With r2SCAN, we obtain for tetragonal As₃GaPt₄Sr₂ in P-4m2 an average Bader volume per Sr atom of 17.7 Å^3, an average Bader volume per Pt atom of 23.2 Å^3, an average Bader volume per Ga atom of 14.7 Å^3 and an average Bader volume per As atom of 18.5 Å^3.

With HSE06, we obtain for C14H17ClN2O3 in P-1 a calculated minimum vertical gap between the valence and conduction bands of 2.80 eV and a bandgap calculated with spin–orbit coupling (SOC) of 2.79 eV.

With r2SCAN, we obtain for orthorhombic KLuMnS₃ in Cmcm a shortest Mn–S distance of 2.34 Å, a shortest Lu–S distance of 2.70 Å and a shortest K–S distance of 3.25 Å.

Calculations on hexagonal B₈La₉Na₃O₂₇ in P-62m with r2SCAN shifted to the HSE06 gap yield a refractive index perpendicular to the c axis at 589 nm of 1.88 and a refractive index n in the crystallographic c direction at λ = 589 nm of 1.82.

With r2SCAN, we obtain for tetragonal Cu₄Se₃Tl in P4/mmm a mean Bader charge on thallium atoms of 0.60 e, a mean Bader charge on copper atoms of 0.41 e and a mean Bader charge on selenium atoms of -0.74 e.

With r2SCAN, we obtain for La2Sc2Sn2O in I4/mmm an average Bader volume per La atom of 26.4 Å^3, an average Bader volume per Sc atom of 12.0 Å^3, an average Bader volume per Sn atom of 40.2 Å^3 and an average Bader volume per O atom of 13.9 Å^3.

Calculations on monoclinic AgAu₆Ba₂Bi in C2/m with r2SCAN yield an enthalpy of formation of -0.46 eV atom⁻¹.

Calculations on rhombohedral AmBa₃MnS₆ in R-3c with r2SCAN+rVV10 yield a saturation magnetic polarisation J_s of 0.41 T and a spin polarization P at the Fermi energy of 100 %.

Calculations on tetragonal Co₂O₈PaTh in I-4m2 with r2SCAN+U yield a net magnetic moment μ of 0.00 μB per atom.

With r2SCAN, we obtain for orthorhombic Al₄AuCoY₂ in Amm2 a mean imaginary dielectric constant ε₂ due to interband transitions at wavelengths of 800 to 2500 nm of 24.

With r2SCAN+rVV10, we obtain for tetragonal AgAuIn₂S₄ in I-42m an E_hull of 94 meV/atom, a crystal binding energy relative to isolated atoms of 3.52 eV atom⁻¹, a D_calc of 5.74 g/cc and a SOC-corrected formation energy of -0.443 eV atom⁻¹.

Calculations on α-Al₂B₂O₇Rb₂ with r2SCAN yield an energy offset between the first and second valence bands of 0.00 eV.